Relaxed structures from a DFT study of these cases:
- a 2-atom Nb cluster on bare wurtzite ZnO(10-10)
- a single Nb adatom on bare wurtzite ZnO(10-10)
- a 3-atom Nb cluster on bare wurtzite ZnO(10-10)
- a 4-atom Nb cluster on bare wurtzite ZnO(10-10)
- a 5-atom Nb cluster on bare wurtzite ZnO(10-10)
- a 6-atom Nb cluster on bare wurtzite ZnO(10-10)

They can include metastable forms and reference structures, such as a clean host or a free molecule. Learned potentials proposed many of the starting structures, and made any amorphous part.

A slab (Nb5O64Zn64, net moment 1 μB), relaxed in PBEsol with the first 64 atoms held:
133
Lattice="12.9027 0 0 0 10.3924 0 0 0 27.8" pbc="T T F"
O 1.607 1.972 2
O 4.833 1.972 2
O 8.059 1.972 2
O 11.284 1.972 2
O 1.607 7.168 2
O 4.833 7.168 2
O 8.059 7.168 2
O 11.284 7.168 2
Zn 1.607 0.163 2.344
Zn 4.833 0.163 2.344
Zn 8.059 0.163 2.344
Zn 11.284 0.163 2.344
Zn 1.607 5.359 2.344
Zn 4.833 5.359 2.344
Zn 8.059 5.359 2.344
Zn 11.284 5.359 2.344
Zn 3.22 2.578 2.815
Zn 6.446 2.578 2.815
Zn 9.671 2.578 2.815
Zn 12.897 2.578 2.815
Zn 3.22 7.774 2.815
Zn 6.446 7.774 2.815
Zn 9.671 7.774 2.815
Zn 12.897 7.774 2.815
O 3.22 4.541 2.964
O 6.446 4.541 2.964
O 9.671 4.541 2.964
O 12.897 4.541 2.964
O 3.22 9.737 2.964
O 6.446 9.737 2.964
O 9.671 9.737 2.964
O 12.897 9.737 2.964
O 3.22 1.941 4.765
O 6.446 1.941 4.765
O 9.671 1.941 4.765
O 12.897 1.941 4.765
O 3.22 7.137 4.765
O 6.446 7.137 4.765
O 9.671 7.137 4.765
O 12.897 7.137 4.765
Zn 3.22 5.179 4.878
Zn 6.446 5.179 4.878
Zn 9.671 5.179 4.878
Zn 12.897 5.179 4.878
Zn 3.22 10.376 4.878
Zn 6.446 10.376 4.878
Zn 9.671 10.376 4.878
Zn 12.897 10.376 4.878
Zn 1.607 2.556 5.675
Zn 4.833 2.556 5.675
Zn 8.059 2.556 5.675
Zn 11.284 2.556 5.675
Zn 1.607 7.752 5.675
Zn 4.833 7.752 5.675
Zn 8.059 7.752 5.675
Zn 11.284 7.752 5.675
O 1.607 4.53 5.758
O 4.833 4.53 5.758
O 8.059 4.53 5.758
O 11.284 4.53 5.758
O 1.607 9.726 5.758
O 4.833 9.726 5.758
O 8.059 9.726 5.758
O 11.284 9.726 5.758
O 1.622 1.939 7.545
O 11.268 1.938 7.544
O 4.812 1.939 7.594
O 8.076 1.938 7.593
Zn 1.652 5.185 7.597
Zn 4.854 5.167 7.634
Zn 8.033 5.168 7.633
Zn 11.242 5.187 7.595
O 1.618 7.15 7.562
O 4.812 7.148 7.596
O 8.08 7.149 7.6
O 11.277 7.152 7.566
Zn 1.627 10.372 7.618
Zn 11.266 10.37 7.619
Zn 4.832 10.35 7.655
Zn 8.057 10.349 7.653
Zn 12.897 2.576 8.432
O 12.897 4.543 8.41
Zn 3.181 2.561 8.525
Zn 6.444 2.57 8.467
Zn 9.708 2.563 8.518
O 9.659 4.54 8.547
Zn 0 7.792 8.458
Zn 3.186 7.78 8.534
Zn 6.444 7.768 8.48
Zn 9.707 7.777 8.533
O 12.897 9.749 8.524
O 3.231 4.538 8.552
O 6.445 4.54 8.596
O 6.445 9.736 8.595
O 9.688 9.747 8.606
O 3.202 9.751 8.61
O 12.898 1.906 10.238
Zn 12.892 5.25 10.192
O 0.008 7.187 10.316
O 3.119 1.927 10.441
O 6.444 1.932 10.407
O 9.764 1.929 10.432
Zn 3.33 5.211 10.408
Zn 9.559 5.198 10.404
O 6.447 7.12 10.423
Zn 0.004 10.339 10.367
O 3.151 7.161 10.453
O 9.75 7.152 10.463
Zn 3.222 10.344 10.515
Zn 9.66 10.35 10.504
Zn 6.442 5.139 10.56
Zn 6.445 10.35 10.551
Zn 4.781 2.706 10.985
Zn 8.105 2.71 10.986
Zn 4.809 7.942 11.013
Zn 8.084 7.938 11.006
O 1.583 4.484 11.087
O 11.303 4.474 11.086
O 4.813 4.524 11.379
O 8.074 4.529 11.381
O 11.331 9.638 11.447
O 4.815 9.761 11.39
O 8.077 9.755 11.388
Zn 1.483 2.471 11.467
Zn 11.407 2.453 11.458
Zn 11.404 7.603 11.515
O 1.555 9.647 11.47
Zn 1.513 7.588 11.574
Nb 1.199 4.905 12.937
Nb 11.693 4.837 12.951
Nb 1.14 0.318 13.135
Nb 11.698 0.305 13.12
Nb 0.002 2.59 13.83

A slab (Nb5O64Zn64, net moment 1 μB), relaxed in rev-vdW-DF2 with the first 64 atoms held:
133
Lattice="12.9027 0 0 0 10.3924 0 0 0 27.8" pbc="T T F"
O 1.607 1.972 2
O 4.833 1.972 2
O 8.059 1.972 2
O 11.284 1.972 2
O 1.607 7.168 2
O 4.833 7.168 2
O 8.059 7.168 2
O 11.284 7.168 2
Zn 1.607 0.163 2.344
Zn 4.833 0.163 2.344
Zn 8.059 0.163 2.344
Zn 11.284 0.163 2.344
Zn 1.607 5.359 2.344
Zn 4.833 5.359 2.344
Zn 8.059 5.359 2.344
Zn 11.284 5.359 2.344
Zn 3.22 2.578 2.815
Zn 6.446 2.578 2.815
Zn 9.671 2.578 2.815
Zn 12.897 2.578 2.815
Zn 3.22 7.774 2.815
Zn 6.446 7.774 2.815
Zn 9.671 7.774 2.815
Zn 12.897 7.774 2.815
O 3.22 4.541 2.964
O 6.446 4.541 2.964
O 9.671 4.541 2.964
O 12.897 4.541 2.964
O 3.22 9.737 2.964
O 6.446 9.737 2.964
O 9.671 9.737 2.964
O 12.897 9.737 2.964
O 3.22 1.941 4.765
O 6.446 1.941 4.765
O 9.671 1.941 4.765
O 12.897 1.941 4.765
O 3.22 7.137 4.765
O 6.446 7.137 4.765
O 9.671 7.137 4.765
O 12.897 7.137 4.765
Zn 3.22 5.179 4.878
Zn 6.446 5.179 4.878
Zn 9.671 5.179 4.878
Zn 12.897 5.179 4.878
Zn 3.22 10.376 4.878
Zn 6.446 10.376 4.878
Zn 9.671 10.376 4.878
Zn 12.897 10.376 4.878
Zn 1.607 2.556 5.675
Zn 4.833 2.556 5.675
Zn 8.059 2.556 5.675
Zn 11.284 2.556 5.675
Zn 1.607 7.752 5.675
Zn 4.833 7.752 5.675
Zn 8.059 7.752 5.675
Zn 11.284 7.752 5.675
O 1.607 4.53 5.758
O 4.833 4.53 5.758
O 8.059 4.53 5.758
O 11.284 4.53 5.758
O 1.607 9.726 5.758
O 4.833 9.726 5.758
O 8.059 9.726 5.758
O 11.284 9.726 5.758
O 1.619 1.942 7.566
O 4.816 1.942 7.614
O 8.076 1.942 7.614
O 11.272 1.942 7.566
Zn 1.651 5.176 7.619
Zn 11.241 5.176 7.619
O 1.607 7.15 7.587
O 11.285 7.15 7.587
O 4.813 7.15 7.619
O 8.079 7.15 7.619
Zn 1.629 10.363 7.636
Zn 11.262 10.363 7.636
Zn 4.856 5.159 7.662
Zn 8.036 5.159 7.662
Zn 4.838 10.341 7.679
Zn 8.054 10.341 7.679
Zn 6.446 2.559 8.53
Zn 12.897 2.564 8.506
O 12.897 4.544 8.471
Zn 6.446 7.754 8.546
O 12.897 9.729 8.538
Zn 3.181 2.55 8.577
Zn 9.711 2.55 8.577
O 3.23 4.539 8.606
O 9.661 4.539 8.606
Zn 3.178 7.76 8.592
Zn 9.714 7.759 8.592
Zn 12.897 7.757 8.565
O 3.205 9.746 8.649
O 9.686 9.746 8.649
O 6.446 4.543 8.657
O 6.446 9.737 8.657
O 12.897 1.88 10.315
Zn 12.897 5.266 10.257
Zn 12.897 10.3 10.388
O 3.129 1.916 10.501
O 6.446 1.932 10.486
O 9.762 1.916 10.501
Zn 3.314 5.203 10.481
Zn 9.577 5.203 10.481
O 6.446 7.124 10.505
O 3.133 7.164 10.523
O 9.758 7.164 10.523
O 12.897 7.205 10.455
Zn 6.446 5.133 10.647
Zn 3.229 10.321 10.566
Zn 6.446 10.336 10.639
Zn 9.662 10.321 10.565
Zn 4.779 2.688 11.128
Zn 8.113 2.688 11.129
O 1.565 4.453 11.197
O 11.326 4.452 11.196
Zn 4.793 7.908 11.163
Zn 8.098 7.908 11.163
O 4.802 4.528 11.485
O 8.089 4.528 11.485
O 1.533 9.705 11.545
O 11.358 9.706 11.545
O 4.808 9.751 11.502
O 8.084 9.751 11.502
Zn 1.488 2.373 11.579
Zn 11.403 2.373 11.579
Zn 1.516 7.546 11.788
Zn 11.375 7.546 11.787
Nb 1.218 4.846 13.053
Nb 11.673 4.846 13.053
Nb 1.198 0.165 13.321
Nb 11.693 0.165 13.321
Nb 12.896 2.484 13.922

A slab (Nb5O64Zn64), relaxed in PBEsol with the first 64 atoms held:
133
Lattice="12.9027 0 0 0 10.3924 0 0 0 27.8" pbc="T T F"
O 1.607 1.972 2
O 4.833 1.972 2
O 8.059 1.972 2
O 11.284 1.972 2
O 1.607 7.168 2
O 4.833 7.168 2
O 8.059 7.168 2
O 11.284 7.168 2
Zn 1.607 0.163 2.344
Zn 4.833 0.163 2.344
Zn 8.059 0.163 2.344
Zn 11.284 0.163 2.344
Zn 1.607 5.359 2.344
Zn 4.833 5.359 2.344
Zn 8.059 5.359 2.344
Zn 11.284 5.359 2.344
Zn 3.22 2.578 2.815
Zn 6.446 2.578 2.815
Zn 9.671 2.578 2.815
Zn 12.897 2.578 2.815
Zn 3.22 7.774 2.815
Zn 6.446 7.774 2.815
Zn 9.671 7.774 2.815
Zn 12.897 7.774 2.815
O 3.22 4.541 2.964
O 6.446 4.541 2.964
O 9.671 4.541 2.964
O 12.897 4.541 2.964
O 3.22 9.737 2.964
O 6.446 9.737 2.964
O 9.671 9.737 2.964
O 12.897 9.737 2.964
O 3.22 1.941 4.765
O 6.446 1.941 4.765
O 9.671 1.941 4.765
O 12.897 1.941 4.765
O 3.22 7.137 4.765
O 6.446 7.137 4.765
O 9.671 7.137 4.765
O 12.897 7.137 4.765
Zn 3.22 5.179 4.878
Zn 6.446 5.179 4.878
Zn 9.671 5.179 4.878
Zn 12.897 5.179 4.878
Zn 3.22 10.376 4.878
Zn 6.446 10.376 4.878
Zn 9.671 10.376 4.878
Zn 12.897 10.376 4.878
Zn 1.607 2.556 5.675
Zn 4.833 2.556 5.675
Zn 8.059 2.556 5.675
Zn 11.284 2.556 5.675
Zn 1.607 7.752 5.675
Zn 4.833 7.752 5.675
Zn 8.059 7.752 5.675
Zn 11.284 7.752 5.675
O 1.607 4.53 5.758
O 4.833 4.53 5.758
O 8.059 4.53 5.758
O 11.284 4.53 5.758
O 1.607 9.726 5.758
O 4.833 9.726 5.758
O 8.059 9.726 5.758
O 11.284 9.726 5.758
O 8.031 1.929 7.53
O 11.301 1.917 7.532
O 1.622 1.914 7.558
O 4.811 1.923 7.563
Zn 8.033 5.182 7.622
Zn 11.286 5.17 7.624
O 1.604 7.118 7.587
O 4.84 7.127 7.586
O 8.055 7.148 7.584
O 11.282 7.136 7.582
Zn 1.616 10.331 7.647
Zn 4.838 10.339 7.649
Zn 11.304 10.341 7.627
Zn 8.068 10.353 7.629
Zn 1.611 5.139 7.653
Zn 4.816 5.147 7.651
Zn 9.673 2.667 8.273
Zn 0.005 2.6 8.394
Zn 6.425 2.608 8.394
Zn 3.212 2.553 8.488
Zn 9.671 7.723 8.488
Zn 12.897 7.727 8.491
Zn 3.22 7.768 8.469
Zn 6.443 7.776 8.48
O 3.215 4.523 8.609
O 6.458 4.573 8.626
O 9.655 4.615 8.614
O 12.867 4.559 8.609
O 3.228 9.732 8.608
O 6.477 9.741 8.61
O 9.687 9.689 8.585
O 12.888 9.696 8.603
O 9.616 1.944 10.066
O 0.038 1.917 10.252
O 6.413 1.979 10.284
Zn 9.719 0.014 10.38
O 3.211 1.931 10.43
O 3.229 7.104 10.399
O 6.49 7.175 10.444
Zn 6.42 0.031 10.491
Zn 12.834 5.095 10.543
Zn 6.396 5.21 10.531
Zn 9.677 5.189 10.51
O 12.832 7.09 10.46
O 9.676 7.179 10.488
Zn 0.12 10.371 10.467
Zn 3.192 5.137 10.56
Zn 3.236 10.354 10.564
Zn 8.064 2.717 10.948
Zn 1.581 2.753 11.03
Zn 4.829 2.772 11.019
Zn 1.598 7.89 11.005
Zn 4.817 7.969 11.002
Zn 11.251 2.346 11.079
Zn 8.058 8.032 11.096
Zn 11.293 8.008 11.095
O 1.552 4.567 11.407
O 4.832 4.582 11.419
O 1.627 9.7 11.41
O 4.877 9.774 11.398
O 11.187 4.379 11.502
O 8.116 9.895 11.517
O 8.056 4.65 11.566
O 11.338 9.863 11.56
Nb 8.75 1.077 12.889
Nb 11.155 0.757 13.264
Nb 10.688 3.499 13.318
Nb 8.285 3.734 13.396
Nb 9.527 1.864 15.069

A slab (Nb5O64Zn64), relaxed in rev-vdW-DF2 with the first 64 atoms held:
133
Lattice="12.9027 0 0 0 10.3924 0 0 0 27.8" pbc="T T F"
O 1.607 1.972 2
O 4.833 1.972 2
O 8.059 1.972 2
O 11.284 1.972 2
O 1.607 7.168 2
O 4.833 7.168 2
O 8.059 7.168 2
O 11.284 7.168 2
Zn 1.607 0.163 2.344
Zn 4.833 0.163 2.344
Zn 8.059 0.163 2.344
Zn 11.284 0.163 2.344
Zn 1.607 5.359 2.344
Zn 4.833 5.359 2.344
Zn 8.059 5.359 2.344
Zn 11.284 5.359 2.344
Zn 3.22 2.578 2.815
Zn 6.446 2.578 2.815
Zn 9.671 2.578 2.815
Zn 12.897 2.578 2.815
Zn 3.22 7.774 2.815
Zn 6.446 7.774 2.815
Zn 9.671 7.774 2.815
Zn 12.897 7.774 2.815
O 3.22 4.541 2.964
O 6.446 4.541 2.964
O 9.671 4.541 2.964
O 12.897 4.541 2.964
O 3.22 9.737 2.964
O 6.446 9.737 2.964
O 9.671 9.737 2.964
O 12.897 9.737 2.964
O 3.22 1.941 4.765
O 6.446 1.941 4.765
O 9.671 1.941 4.765
O 12.897 1.941 4.765
O 3.22 7.137 4.765
O 6.446 7.137 4.765
O 9.671 7.137 4.765
O 12.897 7.137 4.765
Zn 3.22 5.179 4.878
Zn 6.446 5.179 4.878
Zn 9.671 5.179 4.878
Zn 12.897 5.179 4.878
Zn 3.22 10.376 4.878
Zn 6.446 10.376 4.878
Zn 9.671 10.376 4.878
Zn 12.897 10.376 4.878
Zn 1.607 2.556 5.675
Zn 4.833 2.556 5.675
Zn 8.059 2.556 5.675
Zn 11.284 2.556 5.675
Zn 1.607 7.752 5.675
Zn 4.833 7.752 5.675
Zn 8.059 7.752 5.675
Zn 11.284 7.752 5.675
O 1.607 4.53 5.758
O 4.833 4.53 5.758
O 8.059 4.53 5.758
O 11.284 4.53 5.758
O 1.607 9.726 5.758
O 4.833 9.726 5.758
O 8.059 9.726 5.758
O 11.284 9.726 5.758
O 1.623 1.917 7.58
O 4.81 1.925 7.584
O 8.033 1.932 7.551
O 11.304 1.92 7.552
Zn 8.033 5.172 7.648
Zn 11.289 5.161 7.649
O 1.605 7.122 7.61
O 4.841 7.131 7.609
O 8.056 7.149 7.605
O 11.282 7.137 7.601
Zn 11.304 10.332 7.65
Zn 1.613 5.132 7.68
Zn 4.816 5.141 7.678
Zn 1.62 10.322 7.672
Zn 4.837 10.33 7.676
Zn 8.064 10.344 7.652
Zn 9.675 2.648 8.341
Zn 0.007 2.587 8.458
Zn 6.425 2.592 8.456
Zn 3.221 7.754 8.534
Zn 6.447 7.76 8.545
Zn 3.213 2.539 8.553
Zn 9.672 7.707 8.551
Zn 12.894 7.712 8.555
O 9.686 9.687 8.626
O 12.889 9.694 8.649
O 3.216 4.522 8.666
O 6.459 4.571 8.681
O 9.656 4.612 8.667
O 12.868 4.56 8.667
O 3.229 9.733 8.668
O 6.476 9.739 8.666
O 9.623 1.935 10.152
O 0.038 1.913 10.33
O 6.413 1.968 10.358
Zn 9.705 10.379 10.441
O 3.21 1.927 10.509
O 3.231 7.1 10.479
O 12.824 7.091 10.538
O 6.496 7.17 10.522
Zn 0.116 10.35 10.528
Zn 6.428 0.005 10.569
Zn 3.195 5.119 10.64
Zn 12.835 5.085 10.622
Zn 6.401 5.193 10.607
Zn 9.679 5.18 10.579
O 9.681 7.18 10.564
Zn 3.239 10.338 10.646
Zn 8.065 2.685 11.071
Zn 11.253 2.33 11.193
Zn 1.576 2.719 11.191
Zn 4.835 2.735 11.176
Zn 1.598 7.856 11.164
Zn 4.821 7.935 11.167
Zn 8.062 7.988 11.279
Zn 11.292 7.979 11.284
O 1.55 4.558 11.521
O 4.839 4.569 11.531
O 1.619 9.694 11.514
O 4.882 9.766 11.515
O 11.184 4.377 11.614
O 8.127 9.886 11.635
O 8.066 4.639 11.677
O 11.325 9.878 11.659
Nb 8.767 1.06 13.046
Nb 11.188 0.747 13.411
Nb 10.711 3.501 13.453
Nb 8.293 3.737 13.53
Nb 9.547 1.858 15.235

A slab (Nb6O64Zn64, net moment 2 μB), relaxed in r2SCAN+rVV10 with the first 64 atoms held:
134
Lattice="12.9027 0 0 0 10.3924 0 0 0 27.8" pbc="T T F"
O 1.607 1.972 2
O 4.833 1.972 2
O 8.059 1.972 2
O 11.284 1.972 2
O 1.607 7.168 2
O 4.833 7.168 2
O 8.059 7.168 2
O 11.284 7.168 2
Zn 1.607 0.163 2.344
Zn 4.833 0.163 2.344
Zn 8.059 0.163 2.344
Zn 11.284 0.163 2.344
Zn 1.607 5.359 2.344
Zn 4.833 5.359 2.344
Zn 8.059 5.359 2.344
Zn 11.284 5.359 2.344
Zn 3.22 2.578 2.815
Zn 6.446 2.578 2.815
Zn 9.671 2.578 2.815
Zn 12.897 2.578 2.815
Zn 3.22 7.774 2.815
Zn 6.446 7.774 2.815
Zn 9.671 7.774 2.815
Zn 12.897 7.774 2.815
O 3.22 4.541 2.964
O 6.446 4.541 2.964
O 9.671 4.541 2.964
O 12.897 4.541 2.964
O 3.22 9.737 2.964
O 6.446 9.737 2.964
O 9.671 9.737 2.964
O 12.897 9.737 2.964
O 3.22 1.941 4.765
O 6.446 1.941 4.765
O 9.671 1.941 4.765
O 12.897 1.941 4.765
O 3.22 7.137 4.765
O 6.446 7.137 4.765
O 9.671 7.137 4.765
O 12.897 7.137 4.765
Zn 3.22 5.179 4.878
Zn 6.446 5.179 4.878
Zn 9.671 5.179 4.878
Zn 12.897 5.179 4.878
Zn 3.22 10.376 4.878
Zn 6.446 10.376 4.878
Zn 9.671 10.376 4.878
Zn 12.897 10.376 4.878
Zn 1.607 2.556 5.675
Zn 4.833 2.556 5.675
Zn 8.059 2.556 5.675
Zn 11.284 2.556 5.675
Zn 1.607 7.752 5.675
Zn 4.833 7.752 5.675
Zn 8.059 7.752 5.675
Zn 11.284 7.752 5.675
O 1.607 4.53 5.758
O 4.833 4.53 5.758
O 8.059 4.53 5.758
O 11.284 4.53 5.758
O 1.607 9.726 5.758
O 4.833 9.726 5.758
O 8.059 9.726 5.758
O 11.284 9.726 5.758
O 4.83 1.933 7.545
O 1.578 7.122 7.547
O 4.839 7.133 7.525
O 8.091 7.136 7.549
O 11.285 1.932 7.587
O 1.611 1.953 7.578
O 8.057 1.956 7.577
Zn 1.572 5.155 7.632
Zn 4.831 5.176 7.613
Zn 8.072 5.173 7.621
O 11.282 7.158 7.619
Zn 1.568 10.376 7.607
Zn 4.833 10.364 7.605
Zn 8.121 10.373 7.617
Zn 11.263 5.181 7.653
Zn 11.303 10.331 7.659
Zn 3.215 7.769 8.417
Zn 6.454 7.811 8.413
Zn 6.41 2.532 8.498
Zn 0.002 2.583 8.475
Zn 3.257 2.561 8.494
Zn 9.666 2.566 8.483
O 3.214 4.517 8.491
O 6.453 4.5 8.505
O 3.199 9.738 8.469
O 6.469 9.773 8.463
O 9.646 4.541 8.614
O 12.871 4.546 8.591
Zn 0.029 7.743 8.553
Zn 9.638 7.784 8.551
O 0.02 9.725 8.604
O 9.691 9.756 8.594
O 3.232 7.098 10.22
O 6.437 7.118 10.203
Zn 6.396 5.189 10.311
Zn 3.192 10.369 10.3
Zn 6.588 10.358 10.334
O 0.033 1.898 10.404
O 3.282 1.926 10.379
O 6.392 1.946 10.402
O 9.628 1.946 10.431
Zn 3.142 5.151 10.352
Zn 9.672 5.228 10.507
Zn 12.863 5.182 10.544
O 0.077 7.164 10.488
O 9.611 7.173 10.466
Zn 0.023 10.303 10.517
Zn 9.665 10.31 10.566
Zn 1.674 2.723 11.011
Zn 7.992 2.714 11.047
Zn 11.304 2.713 10.972
Zn 11.287 7.91 11.039
O 4.866 9.653 11.034
O 4.79 4.465 11.245
O 1.602 4.548 11.327
O 11.239 4.529 11.345
Zn 4.842 7.541 11.292
O 8.04 9.687 11.328
O 11.319 9.747 11.365
O 1.709 9.752 11.425
O 7.978 4.604 11.465
Zn 1.772 7.512 11.495
Zn 7.912 7.779 11.479
Zn 4.828 2.372 11.667
Nb 4.865 9.727 12.977
Nb 4.88 5.258 13.087
Nb 7.3 5.583 13.214
Nb 2.412 9.427 13.279
Nb 3.545 7.308 13.803
Nb 6.248 7.647 13.771

A slab (Nb6O64Zn64, net moment 2 μB), relaxed in r2SCAN+rVV10 with the first 64 atoms held:
134
Lattice="12.9027 0 0 0 10.3924 0 0 0 27.8" pbc="T T F"
O 1.607 1.972 2
O 4.833 1.972 2
O 8.059 1.972 2
O 11.284 1.972 2
O 1.607 7.168 2
O 4.833 7.168 2
O 8.059 7.168 2
O 11.284 7.168 2
Zn 1.607 0.163 2.344
Zn 4.833 0.163 2.344
Zn 8.059 0.163 2.344
Zn 11.284 0.163 2.344
Zn 1.607 5.359 2.344
Zn 4.833 5.359 2.344
Zn 8.059 5.359 2.344
Zn 11.284 5.359 2.344
Zn 3.22 2.578 2.815
Zn 6.446 2.578 2.815
Zn 9.671 2.578 2.815
Zn 12.897 2.578 2.815
Zn 3.22 7.774 2.815
Zn 6.446 7.774 2.815
Zn 9.671 7.774 2.815
Zn 12.897 7.774 2.815
O 3.22 4.541 2.964
O 6.446 4.541 2.964
O 9.671 4.541 2.964
O 12.897 4.541 2.964
O 3.22 9.737 2.964
O 6.446 9.737 2.964
O 9.671 9.737 2.964
O 12.897 9.737 2.964
O 3.22 1.941 4.765
O 6.446 1.941 4.765
O 9.671 1.941 4.765
O 12.897 1.941 4.765
O 3.22 7.137 4.765
O 6.446 7.137 4.765
O 9.671 7.137 4.765
O 12.897 7.137 4.765
Zn 3.22 5.179 4.878
Zn 6.446 5.179 4.878
Zn 9.671 5.179 4.878
Zn 12.897 5.179 4.878
Zn 3.22 10.376 4.878
Zn 6.446 10.376 4.878
Zn 9.671 10.376 4.878
Zn 12.897 10.376 4.878
Zn 1.607 2.556 5.675
Zn 4.833 2.556 5.675
Zn 8.059 2.556 5.675
Zn 11.284 2.556 5.675
Zn 1.607 7.752 5.675
Zn 4.833 7.752 5.675
Zn 8.059 7.752 5.675
Zn 11.284 7.752 5.675
O 1.607 4.53 5.758
O 4.833 4.53 5.758
O 8.059 4.53 5.758
O 11.284 4.53 5.758
O 1.607 9.726 5.758
O 4.833 9.726 5.758
O 8.059 9.726 5.758
O 11.284 9.726 5.758
O 1.614 7.145 7.546
O 4.833 7.133 7.545
O 1.608 1.94 7.559
O 4.826 1.949 7.56
O 8.039 1.945 7.591
O 11.303 1.959 7.591
Zn 1.586 5.185 7.607
Zn 4.851 5.169 7.615
Zn 8.089 5.164 7.631
O 8.054 7.143 7.578
O 11.298 7.134 7.576
Zn 1.582 10.368 7.607
Zn 4.852 10.38 7.602
Zn 8.055 10.358 7.646
Zn 11.243 10.371 7.624
Zn 11.301 5.156 7.655
Zn 0.041 2.589 8.515
Zn 3.212 2.562 8.498
Zn 6.402 2.551 8.525
Zn 9.669 2.582 8.469
O 3.212 4.523 8.471
O 6.46 4.52 8.517
Zn 0.03 7.762 8.493
Zn 3.225 7.781 8.476
Zn 6.413 7.789 8.467
Zn 9.681 7.765 8.475
O 3.225 9.748 8.469
O 12.871 9.736 8.501
O 9.686 4.547 8.582
O 0.022 4.554 8.594
O 9.657 9.735 8.579
O 6.428 9.757 8.575
Zn 3.232 0.035 10.284
Zn 12.779 0.037 10.342
Zn 3.177 5.138 10.294
O 3.219 7.093 10.281
O 6.422 7.147 10.341
O 6.341 1.92 10.447
O 9.664 1.931 10.395
O 0.076 1.989 10.425
O 3.235 1.986 10.373
Zn 6.576 5.194 10.368
O 0.062 7.106 10.365
O 9.691 7.143 10.41
Zn 0.026 5.138 10.519
Zn 9.709 5.163 10.545
Zn 6.414 10.332 10.487
Zn 9.639 10.345 10.538
Zn 8.004 2.694 11
Zn 11.308 2.725 11.004
Zn 8.038 7.922 11.01
Zn 11.365 7.915 11.008
O 1.57 9.692 11.04
O 4.872 4.584 11.168
O 8.072 4.522 11.326
O 4.723 9.654 11.312
O 11.29 9.749 11.32
O 11.325 4.545 11.363
Zn 1.682 7.644 11.425
O 8.007 9.747 11.354
Zn 4.752 2.552 11.487
O 1.685 4.515 11.471
Zn 4.805 7.452 11.457
Zn 1.703 2.414 11.609
Nb 1.674 10.03 12.977
Nb 4.705 4.91 13.14
Nb 2.333 5.423 13.219
Nb 4.142 9.515 13.206
Nb 4.442 7.178 14.112
Nb 1.98 7.828 14.091

A slab (Nb6O64Zn64), relaxed in r2SCAN+rVV10 with the first 64 atoms held:
134
Lattice="12.9027 0 0 0 10.3924 0 0 0 27.8" pbc="T T F"
O 1.607 1.972 2
O 4.833 1.972 2
O 8.059 1.972 2
O 11.284 1.972 2
O 1.607 7.168 2
O 4.833 7.168 2
O 8.059 7.168 2
O 11.284 7.168 2
Zn 1.607 0.163 2.344
Zn 4.833 0.163 2.344
Zn 8.059 0.163 2.344
Zn 11.284 0.163 2.344
Zn 1.607 5.359 2.344
Zn 4.833 5.359 2.344
Zn 8.059 5.359 2.344
Zn 11.284 5.359 2.344
Zn 3.22 2.578 2.815
Zn 6.446 2.578 2.815
Zn 9.671 2.578 2.815
Zn 12.897 2.578 2.815
Zn 3.22 7.774 2.815
Zn 6.446 7.774 2.815
Zn 9.671 7.774 2.815
Zn 12.897 7.774 2.815
O 3.22 4.541 2.964
O 6.446 4.541 2.964
O 9.671 4.541 2.964
O 12.897 4.541 2.964
O 3.22 9.737 2.964
O 6.446 9.737 2.964
O 9.671 9.737 2.964
O 12.897 9.737 2.964
O 3.22 1.941 4.765
O 6.446 1.941 4.765
O 9.671 1.941 4.765
O 12.897 1.941 4.765
O 3.22 7.137 4.765
O 6.446 7.137 4.765
O 9.671 7.137 4.765
O 12.897 7.137 4.765
Zn 3.22 5.179 4.878
Zn 6.446 5.179 4.878
Zn 9.671 5.179 4.878
Zn 12.897 5.179 4.878
Zn 3.22 10.376 4.878
Zn 6.446 10.376 4.878
Zn 9.671 10.376 4.878
Zn 12.897 10.376 4.878
Zn 1.607 2.556 5.675
Zn 4.833 2.556 5.675
Zn 8.059 2.556 5.675
Zn 11.284 2.556 5.675
Zn 1.607 7.752 5.675
Zn 4.833 7.752 5.675
Zn 8.059 7.752 5.675
Zn 11.284 7.752 5.675
O 1.607 4.53 5.758
O 4.833 4.53 5.758
O 8.059 4.53 5.758
O 11.284 4.53 5.758
O 1.607 9.726 5.758
O 4.833 9.726 5.758
O 8.059 9.726 5.758
O 11.284 9.726 5.758
O 1.603 7.136 7.549
O 1.6 1.948 7.555
O 4.81 1.947 7.589
O 11.29 1.948 7.562
O 8.075 1.962 7.592
Zn 1.627 5.173 7.609
Zn 4.868 5.164 7.627
Zn 11.257 5.193 7.601
O 4.825 7.143 7.581
O 8.081 7.139 7.584
O 11.293 7.152 7.553
Zn 1.632 10.38 7.598
Zn 4.829 10.361 7.643
Zn 8.019 10.372 7.625
Zn 11.25 10.375 7.602
Zn 8.074 5.16 7.656
O 12.897 9.745 8.44
Zn 3.169 2.546 8.538
Zn -0.001 2.568 8.508
Zn 6.436 2.578 8.474
Zn 9.717 2.597 8.507
O 3.235 4.519 8.505
O 12.885 4.529 8.454
Zn 0.002 7.781 8.499
Zn 3.182 7.782 8.481
Zn 6.455 7.768 8.471
Zn 9.716 7.766 8.513
O 9.644 9.739 8.508
O 6.461 4.545 8.583
O 9.7 4.564 8.601
O 3.206 9.748 8.564
O 6.431 9.737 8.577
Zn 12.901 0.052 10.236
Zn 3.361 5.187 10.342
Zn 12.846 5.163 10.26
O 12.901 7.109 10.314
Zn 9.546 0.043 10.353
O 3.113 1.907 10.436
O 6.431 1.937 10.405
O 0.034 1.994 10.374
O 9.746 1.996 10.413
O 3.18 7.137 10.358
O 6.464 7.135 10.405
O 9.764 7.121 10.402
Zn 6.48 5.156 10.545
Zn 9.709 5.152 10.524
Zn 3.207 10.334 10.471
Zn 6.408 10.348 10.537
Zn 4.755 2.684 11.018
Zn 8.078 2.731 11
Zn 4.806 7.907 11.006
Zn 8.134 7.912 10.995
O 11.253 9.713 11.033
O 1.63 4.561 11.117
O 1.49 9.615 11.232
O 4.84 4.519 11.33
O 8.056 9.743 11.316
O 8.105 4.552 11.36
O 4.784 9.731 11.351
O 11.385 4.513 11.469
Zn 1.579 7.475 11.533
Zn 11.378 7.681 11.485
Zn 11.388 2.434 11.57
Zn 1.53 2.38 11.669
Nb 11.448 10.168 12.931
Nb 1.628 4.878 13.008
Nb 0.949 9.72 13.116
Nb 12.127 5.41 13.163
Nb 1.171 7.186 14.239
Nb 11.878 7.877 14.173
